Computed values

rev-vdW-DF2 predicts that the band of the rock of CH3 bonded to C (mixed with the rock of CH2 bonded to C and N; the higher in wavenumber of 2 such; one mode per cell) at the reacting site before the step O-SiH2(NEt2)* + H2O → O-SiH2(OH)* + HNEt2 (earlier: SiH2(NEt2)2 binds at O-H and loses NEt2 as HNEt2) on a-InGaZnO4 (6.9 OH/nm²) (1.2 nm² cell) (remark: such values missed their lab check in r2SCAN+rVV10; one small patch, and a learned potential made the glass) has a harmonic frequency ω of 1096 1/cm. r²SCAN+rVV10 predicts that the band of the Si-H stretch of SiH bonded to three Si (2 modes per cell) beside the reacting site before the step SiH3CH3(g) → SiH3* + CH3* (at two bonded surface atoms (bare Si and bare Si)) on otherwise hydrogen-covered silicon (110) face (1.3 nm² cell) has an intensity-weighted average harmonic wavenumber of 2156 1/cm, a ν_anh (Morse estimate) of 2077 1/cm and a harmonic wavenumber after deuteration (H → D) of 1551 1/cm. rev-vdW-DF2 predicts that the band of the rock of CH3 bonded to N (mixed with the rock of CH3 bonded to C; the higher in wavenumber of 2 such; 2 modes per cell) at the reacting site before the step O-H* + (O)2Hf(NEtMe)2* → (O)3Hf(NEtMe)* + HNEtMe (earlier: Hf(NEtMe)4 binds at O-H and loses NEtMe as HNEtMe, then the grafted group loses NEtMe as HNEtMe to another O-H) on a-SiO2 (4.1 OH/nm²) (1.5 nm² cell) (remark: such values missed their lab check in r2SCAN+rVV10; one small patch, and a learned potential made the glass) has an intensity-weighted average harmonic wavenumber of 1199 1/cm. RPBE at r²SCAN's lattice predicts that a defect pair of Sb substituting for Si and a F interstitial defect in zincblende SiGe in F-43m, cubic (an ordered alloy, charge 0, Cs symmetry, local vibrational mode: the 2nd highest of 5 found about its light atoms, mostly of atoms other than the defect's F) (remark: the defect has a further local mode, which wasn't calculated) has a harmonic wavenumber for a supercell of 64 lattice sites with single-k-point sampling of 422 1/cm.